DFT results

compound  symmetry  theory  remark  Zr3GeO8–Ti3GeO8 mixing energy (Pmmm endmembers as reference) [meV atom⁻¹]
orthorhombic Ti2ZrGeO8  Pmmm  rigid-ion Morse (force field)  doubtful: the cell and its end members may not have kept one structure  23.29
orthorhombic TiZr2GeO8  Pmmm  SOGGA11-X  doubtful: it includes the strain energy of another functional's geometry  51.31